r2SCAN meta-GGA predicts that Ba4CaNb3O12 (Im-3m) has a site-projected magnetic moment of Nb of 0.13 μB.